Calculated properties

Within optB88-vdW//rev-vdW-DF2, the surface reaction HI(ads) → H(ads) + I(ads) on tetragonal WSi2(112) (Si-terminated, O precoverage 14.5 nm⁻²) (1.24 nm² cell) (remark: not checked against measurements; the surface itself rearranges; the layer rearranges into a lower form than its reference; the layer has a lower arrangement that the search missed; may include a further rebuilding of the surface) is found to have a ΔE_rxn (species adsorbed separately) of -0.72 eV.

one selenium atom on free-standing monolayer hexagonal BN with a 21.8° tilt boundary made of pentagons and heptagons, with N–N bonds (the relaxed defect's two sides differ, and one is called the upper, where it lands from above) was studied in HSE06-D3(BJ) on r2SCAN+rVV10 geometries (remark: bonds of the sheet break open; the gap may be that of the cell's other boundary), where its calculated HOMO–LUMO gap at the Γ point in a periodic sheet of 96 atoms equals 4.24 eV.

an NbOI2-type monolayer of NbOClBr (Cl above, Br below) (relaxed from a polar start) was studied in r2SCAN (remark: not checked against measurements), where its VBM relative to the vacuum level above equals -6.327 eV and its E_CBM − E_vac (top side) equals -5.213 eV.

the aqueous conversion of [La(C3H2O4)2(H2O)7]⁻ (tricapped trigonal prismatic, singlet, ligand bound by 2 carboxyl O) to [La(C3H2O4)2(H2O)6]⁻ (tricapped trigonal prismatic, singlet, ligand bound by 3 carboxyl O) (balanced by liquid water; ligand, in any protonation state: malonate) was studied in PBE0-D3(BJ)/SMD//B3LYP-D4 with no outer waters (remark: not checked against measurements), where its standard Gibbs energy change at 25 °C equals 0.4 kJ mol⁻¹.

CH3OH adsorbate on Ru(0001) predosed with 1.3 hfac per square nanometre (1.59 nm² cell, hfac: hexafluoroacetylacetonate) was studied in RPBE//rev-vdW-DF2 (remark: the same calculation in rev-vdW-DF2 missed its lab check on clean surfaces), where its chemisorption or physisorption energy (negative if bound) equals -0.32 eV.

The complex formed by a Sr-for-Hf substitution and a C-for-O substitution (Sr_Hf–C_O) in baddeleyite-type HfO2 (charge -1, spin 1/2, on the O site with 3 Hf at a mean 2.08 Å, about C1 symmetry, nucleus: Hf with 7 O at 2.05 to 2.21 Å, 3.04 Å from the atom with the most spin) was studied in r2SCAN on HSE06 geometries, where its Voronoi spin population of the atom equals 0.009 electrons.

Within RPBE, diffusion of the pair of substitutional S and a vacancy on Al sites along the (101)[010] symmetric tilt grain boundary in θ-CuAl2 (remark: not checked against measurements; a path might leave an antisite behind; a lower structure of the clean boundary exists) is found to have a diffusion barrier along [010] of 0.98 eV, a diffusion barrier along [-101] of 0.98 eV, an excess migration barrier over bulk for the easiest direction of 0.18 eV and a migration barrier in the easiest direction minus the bulk's, plus the segregation energy of -0.32 eV.

An O atom (bonded to 4 In; 3.01 Å from the defect) at an O vacancy holding two H (charge 0; as two H on metals; the missing O was bonded to 3 In; nearest metals In at 2.2 Å, In at 2.3 Å, In at 2.4 Å, In at 3.2 Å and In at 3.2 Å) in amorphous In2O3 was studied in r2SCAN (remark: not checked against measurements; a learned potential made the glass; with the core hole its sign may differ), where its O 1s binding energy shift without final-state effects, relative to the O average in the defect-free film equals 0.43 eV and its initial-state chemical shift of the O 1s XPS binding energy from the same atom's defect-free value equals 0.28 eV.